First-principles data

compound; space group; case; functional; remark; result
MgNbCo2; Fm-3m; -; PBEsol; -; "average DOS within approximately ±0.2 eV of the Fermi level 0.633 states/eV per atom; mean magnitude of the group velocity on the Fermi surface 2.857 10⁵ m/s; electron spin polarization in an energy window around EF 58.28 %; Hill-averaged shear modulus GH 76.32 GPa; E_Hill 199.5 GPa; C11 252.7 GPa"
triiron aluminide; I4/mmm, #139; spin-restricted; r2SCAN; -; average DOS within approximately ±0.2 eV of the Fermi level 1.884 states/eV per atom
V3Pd2Pt; P4/mmm, #123; -; rSCAN; -; average DOS within approximately ±0.2 eV of the Fermi level 0.814 states/eV per atom
NaCl-type gallium antimonide; -; -; WC; -; "average DOS within approximately ±0.2 eV of the Fermi level 0.546 states/eV per atom; mean magnitude of the group velocity on the Fermi surface 11.69 10⁵ m/s"
PtIrCu2Al6; P3m1, #156; -; r2SCAN; -; average DOS within approximately ±0.2 eV of the Fermi level 0.197 states/eV per atom
TiMoS2Se2; P3m1, #156; uniaxial strain ∥ [11-20]: +1.5%; r2SCAN+D3(BJ); -; "average DOS within approximately ±0.2 eV of the Fermi level 0.260 states/eV per atom; strain-induced change in total energy 2.131 meV atom⁻¹; longitudinal stress in uniaxial tension (+) or compression (−) 2.231 GPa"
Ti5Se4; I4/m, #87; P = 7.5 GPa; LDA+SOC; -; average DOS within approximately ±0.2 eV of the Fermi level 0.681 states/eV per atom
Ag7Tl; Fm-3m, #225; -; r2SCAN; doubtful: the k-mesh, or the interpolation on it, may be too coarse; average DOS within approximately ±0.2 eV of the Fermi level 0.208 states/eV per atom
RuCo3Ag; R3m, #160; P = 8 GPa; TM; -; "average DOS within approximately ±0.2 eV of the Fermi level 1.149 states/eV per atom; electron spin polarization in an energy window around EF -36.31 %; maximum atom-resolved spin moment 1.789 μ_B"
InTaNi2; P4/mmm, #123; -; PBEsol; -; "average DOS within approximately ±0.2 eV of the Fermi level 0.632 states/eV per atom; mean magnitude of the group velocity on the Fermi surface 3.483 10⁵ m/s; Hill-averaged shear modulus GH 50.42 GPa; E_Hill 136.7 GPa; C11 205.7 GPa; C12 153.9 GPa"
BaYCo2O5; P4/mmm; spins ferromagnetic; PBEsol+SOC; -; "average DOS within approximately ±0.2 eV of the Fermi level 0.867 states/eV per atom; maximum atom-resolved spin moment 1.783 μ_B; largest orbital moment magnitude on any atom 0.106 μ_B"
NbTa4Mo; C2/m, #12; -; LDA; -; average DOS within approximately ±0.2 eV of the Fermi level 1.066 states/eV per atom
Hf4C2AsS; P-6m2, #187; -; SCAN+rVV10; -; average DOS within approximately ±0.2 eV of the Fermi level 0.323 states/eV per atom
Cu2HgSnSTe3; Cm; +3% uniaxial strain along [010]; r2SCAN; -; "average DOS within approximately ±0.2 eV of the Fermi level 0.038 states/eV per atom; strain-induced change in total energy 4.361 meV atom⁻¹; longitudinal stress in uniaxial tension (+) or compression (−) 1.689 GPa"
NiAuSn8; C222, #21; under biaxial strain of -1% in the (001) plane; LAK; -; average DOS within approximately ±0.2 eV of the Fermi level 0.341 states/eV per atom
UFe4Si4; I4/m, #87; under biaxial strain of +2.4% in the (001) plane; MS0; not the ground state; "average DOS within approximately ±0.2 eV of the Fermi level 0.706 states/eV per atom; electron spin polarization in an energy window around EF 43.74 %; maximum atom-resolved spin moment 2.188 μ_B"
Y4Co3Zn; Pmm2, #25; under biaxial strain of +0.5% in the (010) plane; r2SCAN; doubtful: it relaxed to a cell whose proportions differ from the given one's by over 8%; "average DOS within approximately ±0.2 eV of the Fermi level 0.690 states/eV per atom; electron spin polarization in an energy window around EF -24.94 %; maximum atom-resolved spin moment 1.594 μ_B; strain-induced change in total energy 0.339 meV atom⁻¹; average in-plane normal stress (+ tensile, − compressive) 0.465 GPa"
CuMoFe2Pt4; P4/mmm, #123; under biaxial strain of -0.75% in the (001) plane; TM; -; "average DOS within approximately ±0.2 eV of the Fermi level 0.587 states/eV per atom; electron spin polarization in an energy window around EF -11.68 %; maximum atom-resolved spin moment 2.968 μ_B"
Ru5RhPt2; P3m1, #156; uniaxial strain ∥ [11-20]: +1.5%; optB88-vdW; -; average DOS within approximately ±0.2 eV of the Fermi level 1.054 states/eV per atom
Ru2CoNiAl4; P4mm, #99; -; rVV10; -; average DOS within approximately ±0.2 eV of the Fermi level 0.585 states/eV per atom
D022 NbAl3; I4/mmm; +2.25% shear strain between [100] and [001]; WC; -; "average DOS within approximately ±0.2 eV of the Fermi level 0.164 states/eV per atom; mean magnitude of the group velocity on the Fermi surface 2.882 10⁵ m/s"
Nb3Pb2; P4/mbm, #127; -; r2SCAN-L; -; average DOS within approximately ±0.2 eV of the Fermi level 0.744 states/eV per atom
ZrTiCoIn; P4mm, #99; -; PBEsol; -; "average DOS within approximately ±0.2 eV of the Fermi level 0.999 states/eV per atom; mean magnitude of the group velocity on the Fermi surface 2.369 10⁵ m/s"
dimanganese nitride; P6_3/mmc, #194; -; HSE06; -; "average DOS within approximately ±0.2 eV of the Fermi level 0.472 states/eV per atom; Hill-averaged shear modulus GH 218.2 GPa; E_Hill 531.9 GPa; C11 578.8 GPa; C12 155.5 GPa; C13 162.8 GPa"
Ti2Rh; I4/mmm, #139; P = 10 GPa; r2SCAN; -; "average DOS within approximately ±0.2 eV of the Fermi level 0.383 states/eV per atom; mean magnitude of the group velocity on the Fermi surface 4.913 10⁵ m/s"
Fe2ZnSi; P4/mmm; +4.5% uniaxial strain along [001]; PBEsol+SOC; -; "average DOS within approximately ±0.2 eV of the Fermi level 0.994 states/eV per atom; maximum atom-resolved spin moment 0.743 μ_B; largest orbital moment magnitude on any atom 0.032 μ_B"
AgAl4; R-3m, #166; -; LDA; -; average DOS within approximately ±0.2 eV of the Fermi level 0.327 states/eV per atom
ZrRu3N4; Cmmm, #65; P = 3 GPa; r2SCAN; -; average DOS within approximately ±0.2 eV of the Fermi level 0.857 states/eV per atom
CoPtNi; P3m1, #156; +3% equibiaxial strain in (11-20), other strain components zero; r2SCAN; -; "average DOS within approximately ±0.2 eV of the Fermi level 1.036 states/eV per atom; mean magnitude of the group velocity on the Fermi surface 3.624 10⁵ m/s; electron spin polarization in an energy window around EF -68.98 %; maximum atom-resolved spin moment 2.063 μ_B"
Ti3Fe4In; P4/mmm, #123; -; PBEsol; -; average DOS within approximately ±0.2 eV of the Fermi level 0.676 states/eV per atom
BaTiP2; P4/nmm, #129; -; r2SCAN; -; average DOS within approximately ±0.2 eV of the Fermi level 0.087 states/eV per atom
AuGe4; Ccce; +2.4% biaxial strain in the (010) plane, other dimensions held; PBEsol; -; "average DOS within approximately ±0.2 eV of the Fermi level 0.406 states/eV per atom; strain-induced change in total energy 11.80 meV atom⁻¹; average in-plane normal stress (+ tensile, − compressive) 3.902 GPa"